Computed values

| Compound | Symmetry | System | Method | Result |
|---|---|---|---|---|
| tetragonal ordered Ta1.75Nb0.25Au | #107 | - | v2-sregTM | DOS near EF (about ±0.4 eV) 0.694 states/eV per atom |
| tetragonal HfNbF6 | #123 | P4/mmm site ordering, fraction of unlike pairs = 67% | r2SCAN | calculated band-gap energy 0.00 eV |
| hexagonal Fe3Pt2 | #194 | - | PBEsol+SOC | calculated band-gap energy 0.00 eV |
| tetragonal HgGaSe2 | #140 | P = 4 GPa | optB88-vdW | DOS near EF (about ±0.2 eV) 0.383 states/eV per atom |